ZrO₂ (Pca2₁) doped with Ge at 6.25% of the cation sublattice, film orientation (001), -2% biaxial strain, single quasi-random Zr₃₀Ge₂O₆₄ supercell, lowest unconstrained path located for switching 32 formula units by r2SCAN+rVV10 (remark: not checked against measurements; the path passes a structure below both polar states) → ferroelectric switching energy barrier 7.5 meV per formula unit